DFT results

Q: What does LAK on r2SCAN geometries give for an O atom (bonded to 1 In, 1 Ga and 2 Zn at 1.91 to 2.24 Å) in a-InGaZnO₄ at a low density of 5.53 g/cm³ (non-defective cell, melt-quench realization 2) (remark: such values missed their lab check; a learned potential made the glass)?
A: The ¹⁷O C_Q is -1.83 MHz.